DFT results

Task: estimate the MACE-MPA-0 (machine-learned potential) result for zinc tantalum oxide (ZnTa2O6) (space group No. 44) (remark: without LO-TO splitting).
Answer: ω_max(Γ) 890 cm-1

Task: estimate the SevenNet-0+D3(BJ) (machine-learned potential) result for Ge1 O6 Sn1 Zr1 (space group No. 8).
Answer: atomic volume 12.4 Å^3/atom